First-principles data

[MACE-MPA-0 (machine-learned potential)] ordered Si₁.₅Ge₀.₅C₃ (Cm, monoclinic) (remark: doubtful: it relaxed to a cell whose proportions differ from the given one's by over 8%): average volume per atom = 10.0 Å³ per atom
[PBEsol] ordered Mg₀.₂Zn₀.₈Te₀.₆Se₀.₄ (P1, triclinic): average volume per atom = 26.5 Å³ per atom